Simulation summary

| Formula | Symmetry | Theory | Remark | Result |
|---|---|---|---|---|
| Y₂ZrAl | Imm2, no. 44 | r2SCAN meta-GGA | - | interband imaginary permittivity ε″ at 3 eV 13; interband imaginary permittivity ε″ at 5 eV 6.1 |
| ordered CuSn₀.₅Ge₀.₅As₂ | I4̄, no. 82 | r2SCAN meta-GGA | - | absorption cross section per unit volume of a small sphere in water from 400 to 700 nm 15 μm²/μm³; absorption cross section per unit volume of a small sphere in water from 700 to 1350 nm 12 μm²/μm³ |
| EuHBr | P4/nmm, no. 129 | r2SCAN meta-GGA | - | occupation n_5d per Eu atom 1.2; occupied Eu 5d band center relative to the valence band maximum -4.63 eV; occupation n_4f per Eu atom 7.0; occupied Eu 4f band center relative to the valence band maximum -0.12 eV; occupation n_1s per H atom 1.2; occupied H 1s band center relative to the valence band maximum -4.03 eV |
| CaScAuZn | P4mm | r2SCAN meta-GGA | metallic, and in good metals electrons carry most of the heat | B/G 1.81; vl 4.03 km/s; shear wave velocity 2.27 km/s; average sound speed v_avg 2.53 km/s; θD 272 K; minimum phonon thermal conductivity 0.62 W m⁻¹ K⁻¹ |
| TaVCo | Amm2, no. 38 | r2SCAN meta-GGA | - | modulus of the Ta atomic spin moment with SO coupling 0.12 Bohr magnetons |
| ScMgCo4B4 | P4/mmm | r2SCAN meta-GGA | - | bare Drude plasma energy 3.57 eV; lowest plasmon energy 20.14 eV; total solar absorptance of an opaque surface 44 %; fraction of daylight transmitted by a 10-nm-thick film 24 %; hyperbolic spectral bandwidth Δ(ħω) 0.00 eV; mean imaginary part of the interband dielectric function from 800 to 2500 nm 34 |
| InTa₄Te₆Se₂ | Imm2, no. 44 | r²SCAN+rVV10 shifted to the HSE06 gap | - | long-wavelength index of refraction 3.71; high-frequency relative permittivity 13.7; real part of the complex refractive index at 589 nm 3.41; birefringence in the long-wavelength limit 0.163; optical anisotropy Δn (589 nm) 0.538; direct absorption onset at α = 1 μm⁻¹ 1.06 eV |
| ordered Cs₀.₅Rb₀.₅CaAs | P4mm, no. 99 | r²SCAN+rVV10 shifted to the HSE06 gap | - | calculated absorption onset energy minus bandgap 0.43 eV; direct absorption onset at α = 10 μm⁻¹ 2.78 eV; 589 nm absorption coefficient due to k-conserving transitions 0.00 per μm; ideal solar cell efficiency for a 0.5 μm thick absorber with direct absorption only 10.5 % |
| RbSrLaBr₆ | P3̄1c, no. 163 | r²SCAN+rVV10 | - | abs(CQ) for Sr 6.49 MHz; highest Sr NQR frequency 1.08 MHz; lanthanum electric field gradient (Vzz) 0.83 ×10²¹ V/m²; η of the EFG at La 0.00; abs(CQ) for La 4.12 MHz; highest La NQR frequency 0.882 MHz |
| Li₄Hg | I4/m, no. 87 | r2SCAN meta-GGA | - | product of resistivity and electron mean free path along the least favourable axis 11.6 ×10⁻¹⁶ Ω m² |
| YbNi₂As₂ | I4/mmm, no. 139 | HSE06 hybrid DFT | - | calculated bandgap 0.00 eV |
| Mn₂NiPd₆ | Fmmm, no. 69 | r2SCAN meta-GGA | - | ħω_p 3.57 eV; root-mean-square Fermi velocity 3.13 ×10⁵ m/s; electrical resistivity times electron MFP 14.6 ×10⁻¹⁶ Ω m²; smallest principal plasma frequency 3.17 eV; plasma frequency along the direction where it is highest 3.89 eV; resistivity–mean free path product along the best axis 12.2 ×10⁻¹⁶ Ω m² |